Calculated properties

formula & symmetry & case & functional & remark & result \\
\hline
Ti5MnRh6 & P2/m & neutral Ti vacancy (next to 8 Rh and 4 Ti), 24-atom cell & PBEsol & - & density of states within about 0.4 eV of the Fermi level 0.780 states/eV per atom; spin polarisation near the Fermi level -7.68 %; net spin moment of the cell 7.744 μB; largest spin moment on one atom 3.563 μB \\
cubic TiS2 & Fd-3m, #227 & point defect Si_Ti, 1 in 16 & r2SCAN+SOC & doubtful: it includes the strain energy of another functional's geometry & substitution energy 3.13 eV \\